DFT results

The band of the symmetric Mo-O stretch of O bonded to Hf and Mo (mixed with the bend of OH bonded to two Hf; 2 modes per cell) at the reacting site after the step O-H* + MoO2Cl2 → O-MoO2Cl* + HCl on amorphous HfO₂ surface carrying 6.7 × 10¹⁴ OH/cm² (1.2 nm² cell) was studied in r²SCAN+rVV10 (remark: such values missed their lab check in r2SCAN+rVV10; one small patch, and a learned potential made the glass; the product may have lower forms), where its harmonic wavenumber of the band's lowest mode equals 848 cm-1, its harmonic wavenumber of the band's highest mode equals 861 cm-1, its harmonic wavenumber (as seen by a field normal to the surface) equals 860 cm-1 and its harmonic wavenumber (as seen by a field parallel to the surface) equals 855 cm-1.
The band of the C-C stretch of CH3 bonded to C (mixed with the N-C stretch of CH2 bonded to C and N; the lower in wavenumber of 2 such; 3 modes per cell) at the reacting site after the step Si-H* + Hf(NEtMe)4 → Si-Hf(NEtMe)3* + HNEtMe on H-terminated Si(111) (one H per surface Si atom) (1.2 nm² cell) was studied in r²SCAN+rVV10 (remark: the product may have lower forms), where its harmonic wavenumber of the band's lowest mode equals 893 cm-1 and its harmonic wavenumber of the band's highest mode equals 904 cm-1.
The band of the antisymmetric C-H stretch of CH3 bonded to Al (2 modes per cell) at the reacting site after the step AlMe2(OiPr) → AlMe(OiPr)* + Me* on pristine Ru(0001) (1.0 nm² cell) was studied in r²SCAN+rVV10 (remark: such values missed their lab check in r2SCAN+rVV10; the product may have lower forms), where its harmonic wavenumber of the band's lowest mode equals 3077 cm-1 and its harmonic wavenumber of the band's highest mode equals 3088 cm-1.
Within r²SCAN+rVV10, the band of the antisymmetric deformation of CH3 bonded to N (the lower in wavenumber of 2 such; 2 modes per cell) at the reacting site before the step NMe2* + H* → HNMe2 (earlier: HNMe2 dissociates at a bond to H) on pristine Mo(110) (1.1 nm² cell) (remark: such values missed their lab check in r2SCAN+rVV10) is found to have a harmonic wavenumber of the band's lowest mode of 1375 cm-1 and a harmonic wavenumber of the band's highest mode of 1392 cm-1.
The band of the bend of NH bonded to two Si (mixed with the antisymmetric Si-N stretch of NH bonded to two Si; 5 modes per cell) at the reacting site after the step N-H* + HfCl4 → N-HfCl3* + HCl on β-Si₃N₄(10-10) (NH₂: 4.5 nm⁻², NH: 4.5 nm⁻²) (1.3 nm² cell) was studied in r²SCAN+rVV10 (remark: such values missed their lab check in r2SCAN+rVV10; the product may have lower forms), where its harmonic wavenumber of the band's lowest mode equals 1138 cm-1 and its harmonic wavenumber of the band's highest mode equals 1184 cm-1.
Within r²SCAN+rVV10, the band of the Si-O stretch of OH bonded to Si (mixed with the motion of the slab's own bonds; bend of OH bonded to Si; the higher in wavenumber of 2 such; 5 modes per cell) at the reacting site before the step Sn-O-H* + HfCl4 → Sn-O-HfCl3* + HCl (earlier: SnCl4 binds at O-H and loses Cl as HCl, then H2O replaces the grafted group's Cl with OH, releasing HCl (three times)) on hydroxylated α-cristobalite SiO₂(101) (single silanols, 4.9 OH/nm²) (1.6 nm² cell) (remark: such values missed their lab check in r2SCAN+rVV10) is found to have a harmonic wavenumber of the band's lowest mode of 959 cm-1, a harmonic wavenumber of the band's highest mode of 1002 cm-1, a harmonic wavenumber (as seen by a field normal to the surface) of 972 cm-1 and a harmonic wavenumber (as seen by a field parallel to the surface) of 978 cm-1.
Within r²SCAN+rVV10, the band of the symmetric C-H stretch of CH3 bonded to Si (3 modes per cell) at the reacting site after the step SiMe3(NMe2) → SiMe3* + NMe2* on bare Rh(111) (1.0 nm² cell) (remark: such values missed their lab check in r2SCAN+rVV10; the product may have lower forms) is found to have a harmonic wavenumber of the band's lowest mode of 2959 cm-1 and a harmonic wavenumber of the band's highest mode of 2981 cm-1.
Within r²SCAN+rVV10, the band of the rock of CH3 bonded to Si (the highest in wavenumber of 3 such; 3 modes per cell) at the reacting site after the step Ge-H* + SiMe3(NMe2) → Ge-SiMe3* + HNMe2 on H-terminated Ge(111) (one H per surface Ge atom) (1.2 nm² cell) (remark: the product may have lower forms) is found to have a harmonic wavenumber of the band's lowest mode of 848 cm-1 and a harmonic wavenumber of the band's highest mode of 857 cm-1.
Within r²SCAN+rVV10, the band of the bend of OH bonded to two Al (the 2nd highest in wavenumber of 4 such; 2 modes per cell) at the reacting site after the step O-H* + Si(nPr)Cl3 → O-Si(nPr)Cl2* + HCl on hydroxylated α-Al₂O₃(0001) (15.3 bridging OH/nm²) (1.4 nm² cell) (remark: such values missed their lab check in r2SCAN+rVV10; the product may have lower forms; less sure, as it couples to atoms that were held) is found to have a harmonic wavenumber of the band's lowest mode of 876 cm-1 and a harmonic wavenumber of the band's highest mode of 884 cm-1.
The band of the Ga-O stretch of OH bonded to Ga (mixed with the bend of OH bonded to two Zn; the lower in wavenumber of 2 such; 2 modes per cell) at the reacting site before the step O-H* + MoO2Cl2 → O-MoO2Cl* + HCl on amorphous InGaZnO₄ surface carrying 6.9 × 10¹⁴ OH/cm² (1.2 nm² cell) was studied in r²SCAN+rVV10 (remark: such values missed their lab check in r2SCAN+rVV10; one small patch, and a learned potential made the glass), where its harmonic wavenumber of the band's lowest mode equals 616 cm-1, its harmonic wavenumber of the band's highest mode equals 635 cm-1, its harmonic wavenumber (as seen by a field normal to the surface) equals 623 cm-1 and its harmonic wavenumber (as seen by a field parallel to the surface) equals 616 cm-1.
Within r²SCAN+rVV10, the band of the rock of CH3 bonded to Si (the highest in wavenumber of 3 such; 3 modes per cell) at the reacting site after the step SiMe3(NMe2) → SiMe3* + NMe2* on pristine β-Ga₂O₃(010) (1.4 nm² cell) (remark: such values missed their lab check in r2SCAN+rVV10; the product may have lower forms) is found to have a harmonic wavenumber of the band's lowest mode of 840 cm-1 and a harmonic wavenumber of the band's highest mode of 858 cm-1.
Within r²SCAN+rVV10, the band of the O-H stretch of OH bonded to Ga (2 modes per cell) at the reacting site after the step O-H* + MoO2Cl2 → O-MoO2Cl* + HCl on (110) surface of GaAs with one OH group bonded to each outermost gallium and one hydrogen atom to each outermost arsenic (1.4 nm² cell) (remark: the product may have lower forms) is found to have a harmonic wavenumber of the band's lowest mode of 3768 cm-1, a harmonic wavenumber of the band's highest mode of 3793 cm-1, a harmonic wavenumber (as seen by a field normal to the surface) of 3779 cm-1 and a harmonic wavenumber (as seen by a field parallel to the surface) of 3790 cm-1.